Al lattice sites left vacant at random in purple plague [Fm-3m, no. 225] (defect-to-lattice-site ratio 5.8:100, corresponding to 9% of the aluminum positions) was studied in DFT-PBEsol, where its DOS at E$_{F}$ equals 0.33 states/(eV atom).
The vacancy-mediated jump of one Cr solute atom into an adjacent vacant Ag site in silver [Fm-3m, no. 225] (jump distance 2.9 Å, fractional displacement (0, 0.5, 0.5)) was studied in DFT-r2SCAN (remark: not checked against measurements), where its migration energy E$_{m}$ equals 0.60 eV.
Within DFT-PBEsol, C-substituted O site in an a-SiO$_{2}$ stack with W(110) electrodes on both sides and 1.8 more O per square nanometre (interface 1, 1.2 Å from the electrode's outermost plane, site bonded to 1 Si and 2 W, 8.8×10¹³ /cm²) (remark: one site in one model) is found to have an electrons donated by the defect to the electrode (Bader) of -0.42 and an atoms-in-molecules (AIM) net charge on the carbon atom of -1.76 e.
Within B2GP-PLYP-D3(BJ)//ωB97X-D3(BJ), the gas-phase dissociative electron attachment e⁻ + CoCp(CO)(N2) → CoCp(N2)⁻ + CO (remark: not checked against measurements; the double hybrid and the other functionals disagree; a ground state's spin is unsure) is found to have a minimum energy thermochemically required for the reaction at 0 K of 1.92 eV.
gaseous WO(OH)2 (name: dihydroxooxotungsten) was studied in binary-encounter-Bethe (BEB) theory on Hartree-Fock orbitals with an ωB97M-V threshold (remark: not checked against measurements; Hartree-Fock's electronic state may differ from DFT's), where its total electron-impact ionization cross section at 10 eV equals 0.383 Å², its total electron-impact ionization cross section at 12 eV equals 0.775 Å², its total electron-impact ionization cross section at 15 eV equals 1.37 Å², its total electron-impact ionization cross section at 20 eV equals 3.13 Å², its total electron-impact ionization cross section at 30 eV equals 5.90 Å² and its total electron-impact ionization cross section at 50 eV equals 8.35 Å².
Within ωB97M-V/SMD//B3LYP-D4, HF$_{2}$⁻ attack on a Si(OH)$_{3}$-OSiH$_{3}$ cluster representing SiO$_{2}$ with Si–O bond rupture in aqueous medium (extra explicit waters: 4, etchant: 1 M, mechanism: associative) (remark: this method missed its lab check; the change with temperature is unreliable) is found to have a Gibbs free energy barrier at 80 °C (largest rise from the reactants or any preceding minimum) of 63.6 kJ/mol and a log10 of the pseudo-first-order Eyring rate constant per bond in s⁻¹ at 80 °C and 1 mol/L etchant of 3.5.
Within DFT-HSE06, Sc on W's site in free-standing monolayer 2H-WS2 (remark: a lower bound, as the guest's own compounds aren't counted; not checked against measurements) is found to have a formation energy E$_{f}$ of the neutral defect in the W-rich limit, relative to hcp Sc of 0.39 eV and a formation energy E$_{f}$ of the neutral defect in the S-rich limit, relative to hcp Sc of -2.35 eV.
antipolar orthorhombic (Pbca) Hf0.5Zr0.5O2 with Mg on 6.25% of the cation sites and compensating vacancies on 3.12% of the O sites (stress-free, one quasi-random Hf15Zr15Mg2O62 cell) was studied in DFT-PBEsol (remark: not checked against measurements), where its relative energy with respect to the ferroelectric Pca2_1 phase equals -9.6 meV per formula unit.
Within DFT-HSE06, interstitial H near the interface of ZrO2/SiO2 on Si(001) (6.5 Å into the Si from interface 1, the upper (001) face of Si against SiO2, bonded to 2 Si at charge +1, bonded to 1 Si at charge -1) (remark: one site in one model; a metastable level; this method missed its lab check; includes rebonding) is found to have a vertical transition level relative to the Si valence band maximum, q = -1 → 0 of 0.32 eV, a structural relaxation energy after vertical charging, q = -1 to q = 0 of 0.36 eV and a mass-weighted atomic displacement on charge capture or emission, ΔQ (0/-1) of 5.0 amu^½ Å.
the gas-phase dissociative ionization e⁻ + TiCl4(SMe2) → TiCl4 + Me2S⁺ + 2 e⁻ was studied in r²SCAN-D4//ωB97X-D3(BJ) (remark: not checked against measurements), where its minimum energy thermochemically required for the reaction at 0 K equals 8.90 eV.
an isolated pair of neutral Mg and Sr atoms (lowest electronic state found, relative to the separate atoms) was studied in scalar-relativistic Hartree-Fock (remark: not checked against measurements), where its pair interaction energy at an interatomic distance of 0.5 Å equals 965.7 eV, its pair interaction energy at an interatomic distance of 0.6 Å equals 553.4 eV, its pair interaction energy at an interatomic distance of 0.7 Å equals 328.5 eV, its pair interaction energy at an interatomic distance of 0.8 Å equals 209.2 eV, its pair interaction energy at an interatomic distance of 0.9 Å equals 142.1 eV and its pair interaction energy at an interatomic distance of 1 Å equals 100.6 eV.
Within DFT-HSE06, interstitial H in wurtzite beryllium oxide [P6$_{3}$mc, no. 186] is found to have a r$_{min}$(H–O), charge state q = +1 of 0.96 angstrom and a r$_{min}$(H–Be), charge state q = -1 of 1.43 angstrom.
Within optB88-vdW//rev-vdW-DF2, the loss of one H atom from adsorbed HCOOH to the Cu(111) surface, leaving COOH* and H* (remark: the same calculation in rev-vdW-DF2 missed its lab check) is found to have a forward barrier E$_{a}$,fwd, referenced to the adsorbed reactant of 1.25 eV and a transition-state level on the energy profile, with the gas-phase reactant as zero of 0.78 eV.
Within r²SCAN+rVV10, the reaction N-AlEt2* + H → N-AlEt(CH2CH2)* + H2 (hydrogen abstraction by a radical; following N-H* + AlEt3 → N-AlEt2* + C2H6; the grafted Al is bonded to one N and one NH2 of the surface) on AlN(10-10) passivated with one NH$_{2}$ group per top-layer Al and one H atom per top-layer N (in-plane supercell area of 0.93 nm²) (remark: no other adsorption site was searched) is found to have a vibrational zero-point contribution to the adsorption energy ΔE$_{ads}$ in the pre-reaction complex of 0.01 eV.
O at the Se position paired with a vacancy of Se across the layer in a free-standing 2H-MoSe$_{2}$ monolayer was studied in dielectric-dependent range-separated hybrid r²SCAN, where its most stable charge state for E$_{F}$ at midgap equals 0.00 e, its maximum stable charge state equals 1 e and its most negative stable charge state equals -1 e.
the gas-phase dissociation MoCp2H⁻ → MoCp2⁻ + H was studied in ωB97M-V//ωB97X-D3(BJ) (remark: not checked against measurements), where its dissociation energy (T = 0 K) equals 2.75 eV.